First-principles data

Calculations on the recoil ejection of C from the surface of bare TiC(100) (kick along the outward normal to the C atom, which has 5 C-Ti bonds to the surface and is outermost, 0.75 nm² cell at 0 K, one trajectory after a recoil of 9.722 eV) with r2SCAN molecular dynamics yield a kinetic energy of C along the surface normal at t = 49.72 fs of 0.93 eV and a kinetic energy of C along the surface normal at t = 64.64 fs of 0.69 eV.